Within r²SCAN, a free-standing (010) nanofilm (thickness 1.24 nm) of TiSi2 (space group Fddd, no. 70) (shortest axis: a, longest axis: c, atomic layers: 18, termination: Si on both faces (cut 0.72 Å above the next Ti layer), top-face adsorbate: ordered N, coverage: 4.9 atoms/nm²) (remark: partly reconstructed from the ideal cut) is found to have a DOS(EF) normalised by the number of atoms in the conductor of 0.343 states/(eV atom).
Within rev-vdW-DF2, In in place of one N atom 0.8 Å below the N-terminated ε-TaN(10-11) surface (In relaxes off the site) is found to have a vertical position of In above the clean surface's outermost atoms of 1.05 Å, a shift of In from its lattice site of 1.94 Å, a nearest In–N separation of 2.42 Å, a nearest In–Ta separation of 2.87 Å, a Bader net atomic charge Q(In) of 0.01 e and a largest shift in a host atom's position of 0.14 Å.
Within RPBE, Si dangling bond with two Si and one O back bonds near the Si(001)/HfSiO4 interface (0.6 Å into the Si from interface 2, the lower (001) face of Si against HfSiO4, total charge 0, reaction: Si-H + HF → Si-F + H2) (remark: one path at one site in one model; an end point may not be fully relaxed; more than one step, with one saddle converged; HSE06 and r2SCAN have different tops; not checked against measurements) is found to have a forward barrier height of 1.28 eV and an activation energy for the reverse reaction, Ea,r of 1.94 eV.
the reaction HCOOH* → CHOH* + O* on Ru(10-15) precovered with 1.8 PhEt per nm² (1.69 nm² cell, PhEt: ethylbenzene) was studied in rev-vdW-DF2 (remark: this method missed its lab check on clean surfaces' barriers; an adsorbed state may be short-lived), where its Ea from the adsorbed reactant equals 0.75 eV.
H at the Σ9 (114)[1-10] symmetric tilt grain boundary in fcc Cu (0.92 solute atoms per nm²) was studied in PBEsol (remark: the same calculation in r2SCAN missed its lab check; a lower structure may exist), where its strongest-binding-site segregation energy, relative to the most stable site in bulk Cu (negative if bound) equals -0.11 eV.
Within CCSD(T)//ωB97X-D3(BJ), the gas-phase reaction TiBr2I2 + HI → TiBrI3 + HBr (remark: the same calculation in ωB97M-V missed its lab check on transition metals' reaction enthalpies) is found to have a ΔHr(T = 298 K) of 6.4 kJ mol⁻¹.
Within HSE06 on r²SCAN geometries, bulk BP (F-43m) in which 1.56% of the boron sites are occupied by silicon (impurity density 6.7×10²⁰ cm⁻³) (periodic dopants in the neutral charge state, lattice vectors of the r2SCAN-relaxed undoped host, spin-orbit effects omitted) (remark: not checked against measurements) is found to have a scattering potential of the dopant for conduction electrons (product of cell volume and r.m.s. matrix element, wave vector change 0.69 Å⁻¹, 0.04 eV from the band edge) of 17 eV Å³.
The (Pt_Si–Li_i) defect complex in diamond cubic Si (space group Fd-3m, no. 227) (charge -1, spin 1, about Cs symmetry, nucleus: Si with 4 Si at 2.35 to 2.36 Å, 3.82 Å from the atom with the most spin, mean of 2 alike) was studied in r²SCAN on HSE06 geometries (remark: the ground state is unsure; sensitive to the k-mesh), where its Voronoi atomic spin population ρ equals 0.038 electrons.
Within DD-r²SCAN, a Fe_Hf center in ordered Hf0.5Zr0.5O2 (space group Pc, no. 7) (spin state with total moment 4 μB for defect charge +2 and 5 μB for defect charge +1, metastable form of the defect at charge +1) (remark: the same atoms are lower as another defect; a lower electronic state was found; such values missed their lab check) is found to have a vertical PL energy, conduction band electron captured by the defect at q = +2 of 4.19 eV.
the surface reaction Al(C2H5)Cl* → AlCl* + C2H5* on η2 CuAl(001) (Al/Cu termination, b < c < a setting) was studied in harmonic transition-state theory on r²SCAN+rVV10//rev-vdW-DF2 (remark: the same calculation in rev-vdW-DF2 missed its lab check on barriers), where its log10 of the rate constant of the forward reaction in s⁻¹ at 200 °C equals 4.5, its log10 of the rate constant of the forward reaction in s⁻¹ at 300 °C equals 5.9, its log10 of the rate constant of the forward reaction in s⁻¹ at 400 °C equals 6.8 and its base-10 logarithm of the per-site reverse rate constant in s⁻¹ at 300 °C and unit coverages equals 7.1.
Within HSE06 on r²SCAN+rVV10 geometries, a bilayer of GaSe-type Ga2SeTe (Te-Ga-Ga-Se from the bottom) on ZrSe2 in AbC AbbA stacking (sites labeled bottom to top, uppercase for anions and lowercase for cations, strained to the same lattice parameter) (remark: not checked against measurements) is found to have a VBM at Γ relative to the vacuum level above of -5.661 eV, a wavefunction weight on layer 1 from the bottom at the valence band edge Ev of 0.00 %, a wavefunction weight on layer 2 from the bottom at the valence band edge Ev of 100 %, a conduction band minimum at M relative to the top vacuum level of -5.195 eV, a layer-projected weight of the conduction band minimum (CBM) on layer 1 from the bottom of 99 % and a layer-projected weight of the conduction band minimum (CBM) on layer 2 from the bottom of 1 %.
A Ti_Hf center in zircon-type HfSiO4 (charge +1, spin 1/2, about C1 symmetry, nucleus: Ti with 7 O at 1.93 to 2.23 Å, part of the defect, 2.82 Å from the atom with the most spin) was studied in HSE06 (remark: transition-metal guests' couplings missed their lab check), where its ⁴⁷Ti isotropic hyperfine coupling constant equals 1.18 MHz and its axial component of the ⁴⁷Ti hyperfine tensor, (A∥ − a_iso)/2 equals -0.14 MHz.
Within r²SCAN, the (Na_Cu–H_i) defect complex in cuprite (Cu2O) (charge +1, C1 symmetry, local vibrational mode: the highest of 6, mainly a stretch of O-H) (remark: the structure may be metastable in r2SCAN) is found to have a H→D isotope shift of the defect's harmonic vibrational frequency of -915.7 cm⁻¹, a ratio of harmonic wavenumbers before and after replacing the H atom in the defect with deuterium of 1.373 and a harmonic wavenumber shift Δν for ¹⁸O-for-¹⁶O substitution at one oxygen atom 0.98 Å from the defect's hydrogen of -11.1 cm⁻¹.
Mo on Al's site in alpha-Al2O3 (space group R-3c) (net spin 1 μB at charge -2 and 0 μB at charge -3) was studied in HSE06 (remark: such barriers missed their lab check, and real ones can be far lower), where its classical barrier for electron capture at charge state -2 (configuration-coordinate diagram) equals 0.18 eV and its Marcus barrier for electron capture in charge state -2 equals 0.18 eV.
a silicon vacancy near the interface between SiO2 and Si0.5Ge0.5(001) strained to the Si lattice (at a depth of 7.9 Å in the Si0.5Ge0.5 from interface 1, with 2 Ge + 2 Si as nearest neighbors) was studied in HSE06 (remark: one site in one model; the defect moves or rebonds away from this site; this method missed its lab check), where its isotropic 29Si hyperfine splitting constant of the atom bearing the most spin density, in the -3 charge state equals -680.8 MHz.
Within rev-vdW-DF2, a bilayer of WSiGeN4 (N-Ge-N-W-N-Si-N from the bottom) on WSi2N4 sliding from AbBcBbA BcCaCcB to AbBcBbA CaAbAaC stacking (sites labeled bottom to top, uppercase for anions and lowercase for cations, strained to the same lattice parameter) (remark: not checked against measurements) is found to have a lattice parameter of 2.933 Å, an electrostatic potential step change (top − bottom, in vacuum) of -219.8 mV, a 2D switchable OOP polarization (half the absolute change in dipole moment per area) of 0.973 pC/m and a peak interlayer shear stress (out of AbBcBbA BcCaCcB stacking) of 547 MPa.
an individual Bi atom on the (110) surface of W was studied in RPBE (remark: the same calculation in r2SCAN+rVV10 missed its lab check on metal adatoms), where its atomic adsorption energy with respect to the isolated atom (negative means binding) equals -3.869 eV.
an Li atom dissolved interstitially in amorphous Ta4N (atom relaxed after insertion at the largest voids, unweighted mean over sites) was studied in RPBE on r²SCAN geometries (remark: not checked against measurements; a learned potential made the glass), where its E_sol (ref. bulk Li) equals 0.39 eV.
hafnium substituting for zinc near the interface of amorphous HfO2 on amorphous InGaZn4O7 (4-coordinated site (all O) in amorphous InGaZn4O7, 7.0 Å away from interface 1) was studied in r²SCAN (remark: one site in one model; shallow levels aren't counted), where its lowest-formation-energy charge state across the whole amorphous InGaZn4O7 band gap equals 2 e.
the elementary step CCO* + * → CO* + C* on Ir(100) was studied in harmonic transition-state theory on optB88-vdW//rev-vdW-DF2 (remark: the same calculation in rev-vdW-DF2 missed its lab check on barriers), where its log10 of the rate constant of the forward reaction in s⁻¹ at 200 °C equals 6.3, its log10 of the rate constant of the forward reaction in s⁻¹ at 300 °C equals 7.4, its log10 of the rate constant of the forward reaction in s⁻¹ at 400 °C equals 8.2 and its base-10 logarithm of the per-site reverse rate constant in s⁻¹ at 300 °C and unit coverages equals -1.3.
Within r²SCAN, an O atom (bonded to 1 In, 1 Ga and 2 Zn; 2.91 Å from the defect) at an O vacancy holding one H (charge +1; as H on metal; the missing O was bonded to 2 Ga and 1 Zn; nearest metals Ga at 1.7 Å, Zn at 2.1 Å, Ga at 2.4 Å, Zn at 3.5 Å and Zn at 3.6 Å) in amorphous In-Ga-Zn-O (In:Ga:Zn = 1:1:2) (remark: such values missed their lab check; a learned potential made the glass) is found to have a NQCC C_Q for ¹⁷O of 3.29 MHz and an asymmetry parameter of the nuclear quadrupole interaction of 0.56.
Within r²SCAN+rVV10, the reaction O-H* + WF6 → O-WF5* + HF (first ligand exchange) on hydroxylated hexagonal La2O3(0001) surface with 10.0 OH/nm² (surface supercell of 1.20 nm²) (remark: other bonds change too) is found to have a zero-point energy correction to the transition-state energy relative to the separated reactants of 0.02 eV and a zero-point correction to ΔE_rxn, from the separated reactants to the separated products of 0.01 eV.
Within TASK, N on C's site near the interface of nitrided SiO2 on the polar faces of 4H-SiC (interface 1, nitrided SiO2 against the Si face ((0001)) of 4H-SiC, 1.4 Å into the 4H-SiC) (remark: one site in one model; a metastable level in HSE06; the same calculation in HSE06 missed its lab check) is found to have a thermodynamic charge-state transition energy (0/-1) measured from the valence band top of 4H-SiC of 2.48 eV.
Within DD-RSH-CAM, a Rh_Be center in alpha-BeO is found to have an emission bandwidth at 300 K for hole capture by a center of charge -1 of 0.82 eV.
Within ωB97M-V/SMD//B3LYP-D4 with 12 explicit outer waters, [Al(C3H2O4)3]3− in water (octahedral, singlet, ligand bound by 6 carboxyl O; ligand, in any protonation state: malonate) is found to have a total IAO charge of the explicit outer hydration shell of -0.72 e.
A Hg_Mg center in rocksalt MgO (charge +2, spin 1, about Oh symmetry, nucleus: Mg with 6 O at 2.05 to 2.16 Å, 3.05 Å from the atom with the most spin, mean of 12 alike) was studied in HSE06 (remark: the isotropic part lacks core polarization), where its smallest-magnitude principal value of the ²⁵Mg hyperfine tensor equals 0.42 MHz, its intermediate-magnitude principal value of the ²⁵Mg hyperfine tensor equals 0.56 MHz and its ²⁵Mg HFC principal component Aii (largest in magnitude) equals 0.66 MHz.
Within r²SCAN, an In atom (neighbours O at 2.18, 2.19, 2.30, 2.37 and 2.45 Å; H at 1.72 Å; nearest metal Ga at 3.10 Å; 1.72 Å from the defect) at an O vacancy with one H 3.2 Å away (charge -1; as H on metal; the missing O was bonded to 2 In, 1 Ga and 1 Zn; the metals nearest to the vacant site are Ga at 1.5 Å, In at 1.9 Å, In at 2.1 Å, Ga at 3.7 Å and In at 3.8 Å) in amorphous In-Ga-Zn-O (In:Ga:Zn = 4:1:1) (remark: such values missed their lab check, which had only other elements; a learned potential made the glass; it may ionize in a larger cell; metals trap two of the electrons, and in HSE06 such forms are almost never as stable as charge +1; includes a lasting rearrangement of the glass) is found to have a ¹¹⁵In quadrupolar coupling constant C_Q of -408 MHz and an asymmetry parameter of the nuclear quadrupole interaction of 0.41.
One NO molecule in a-TiSi2O6 (energetically preferred site in one glass model, centered 2.79 Å from the nearest atom of the unperturbed network, closest approach N–Ti at 2.64 Å) was studied in rev-vdW-DF2 on r²SCAN+rVV10 geometries (remark: not checked against measurements; a learned potential made the glass; the search can miss sites where the gas takes an electron or reacts), where its dissolution energy (referenced to the free gas, negative if favorable) equals -0.38 eV.
Within LDA on r²SCAN+rVV10 geometries, a shorted capacitor of monoclinic (P21/c) ZrO2 (001) between Ir(110) electrodes (8 cation planes thick, clamped to the polar phase's lattice, twofold axis a along the polar phase's long axis, fcc Ir strained to fit the film, abrupt single-domain model) (remark: not checked against measurements) is found to have a total energy referenced to the corresponding polar-phase capacitor of -25 meV per formula unit and a contribution of both interfaces and the field to the energy difference from the polar capacitor of 0.12 J/m^2.
Within ωB97X-D3(BJ), gaseous MoO(CH3)4 is found to have an electric dipole magnitude of 2.45 D.
a layer of atomic H on the Mo(111) surface (9.7 × 10¹⁴ H atoms/cm²) was studied in BEEF-vdW on rescaled rev-vdW-DF2 geometries (remark: the same calculation in rev-vdW-DF2 missed its lab check on pure metals), where its average adsorption energy per hydrogen atom relative to ½ H2(g), exothermic adsorption negative equals -0.42 eV.
An O atom (neighbours Ga at 1.84 Å (which has 4 O), Ga at 2.08 Å (5 O), Ga at 2.18 Å (5 O), In at 2.23 Å (6 O)) in amorphous In-Ga-O with In:Ga = 1:1 (no defects, quench #8, broadening = 1 eV, energy calibrated to expt. ZnO peak) was studied in r²SCAN with a full core hole (remark: such values missed their lab check; a learned potential made the glass), where its X-ray absorption onset E_onset at the O K edge (0.25 Mb criterion) equals 532.13 eV, its absorption-weighted mean photon energy ⟨E⟩ at the O K edge from 528 to 548 eV equals 538.68 eV, its oxygen K-edge absorption peak energy (1st of 2 peaks) equals 534.6 eV and its energy of the 2nd of 2 maxima in the oxygen K-edge X-ray absorption spectrum equals 540.1 eV.